SiO2 on Si(111), Si atom (bonded to 1 H at 1.70 Å and 4 Si at 2.33 to 2.53 Å; bonded to the added H; 7.9 Å into the Si from the interface) at interstitial H (charge -1; 8.5 Å into the Si from the interface) in a stack; HSE06 (remark: one small model of the interface); IAO-derived net atomic charge q(Si) in the ground state 0.08 e
SiO2/Si3N4 stack, Si atom (bonded to 4 N at 1.69 to 2.03 Å; 2.9 Å from the defect's centre; 5.2 Å into the amorphous Si3N4 from the other interface) at an N vacancy (charge +1; 5.8 Å into the amorphous Si3N4 from the interface) in a stack; HSE06 (remark: one small model of the interface; atoms move off their sites; a lower structure may be missing); IAO-derived net atomic charge q(Si) in the ground state 1.46 e
Si4O5N2/Si(001) interface, Si atom (bonded to 3 O at 1.63 to 1.64 Å and 1 N at 1.72 Å; bonded to the added O; 2.7 Å into the amorphous Si4O5N2 from the interface) at an N dangling bond (backed by two Si) with O in place of the N (charge 0; 3.6 Å into the amorphous Si4O5N2 from the interface) in a stack; HSE06 (remark: one small model of the interface); IAO-derived net atomic charge q(Si) in the ground state 1.73 e
all-amorphous HfO2-on-SiO2 stack, Si atom (bonded to 4 O at 1.59 to 1.72 Å; 3.8 Å from the defect's centre; 1.7 Å into the amorphous SiO2 from the interface) at an O vacancy with added H (charge +3; 0.9 Å into the amorphous HfO2 from the interface) in a stack; HSE06 (remark: one small model of the interface; includes a wider rearrangement of the stack; atoms move off their sites; the passivant doesn't stay bonded at the defect); IAO-derived net atomic charge q(Si) in the ground state 1.80 e
all-amorphous ZrO2-on-SiO2 stack, Si atom (bonded to 4 O at 1.59 to 1.71 Å; 2.1 Å from the defect's centre; 1.6 Å into the amorphous SiO2 from the interface) at an O vacancy (charge +2; 0.3 Å into the amorphous ZrO2 from the interface) in a stack; HSE06 (remark: one small model of the interface; includes a wider rearrangement of the stack; atoms move off their sites); IAO-derived net atomic charge q(Si) in the ground state 1.80 e
SiO2 on the polar faces of 4H-SiC, Si atom (bonded to 3 O at 1.61 to 1.81 Å and 1 Si at 2.59 Å; 2.2 Å from the defect's centre; 2.0 Å into the amorphous SiO2 from the interface at the Si face (0001) of 4H-SiC) at an O vacancy with added 2 H (charge +2; 1.2 Å into the amorphous SiO2 from the interface at the Si face (0001) of 4H-SiC) in a stack; HSE06 (remark: one small model of the interface; the passivant doesn't stay bonded at the defect); IAO-derived net atomic charge q(Si) in the ground state 1.36 e